Calculated properties

* Sc2O3 in R3m, -2.4% uniaxial strain along [11-20]: PBE electron effective mass 0.88 m_e
* tetragonal YScN$_2$ in P4/mmm: r²SCAN (remark: doubtful) electron effective mass 0.23 m_e
* rhombohedral YbGePI in R3m: r²SCAN+rVV10 electron effective mass 0.45 m_e
* cubic Rb$_2$ScAgBr$_6$ in Fm-3m, ε$_{biax}$ = +1.5% in the (111) plane: PBE electron effective mass 0.52 m_e
* rhombohedral ordered Cs$_{0.25}$K$_{0.75}$Cl in R-3m, uniaxially strained by -2.4% along [11-20]: PBE electron effective mass 0.45 m_e
* B-Ta$_2$O$_5$ in C2/c, pressure: 6 GPa: r²SCAN+rVV10 electron effective mass 1.51 m_e
* SnSSe, sheet, +2.25% uniaxial strain in its plane, at right angles to a shortest lattice vector: rev-vdW-DF2 electron effective mass 0.36 m_e
* InAlN2 in P3m1, +1% biaxial strain in the (0001) plane: revPBE electron effective mass 0.14 m_e